Formula	Symmetry	System	Method	ε(0)
Mg2ZnO3	P-3m1	-	PBE	15.4
scandium gallium aluminum nitride Sc3Ga2AlN6	#8	(100) plane strained biaxially by +1.6%	PBE	14.0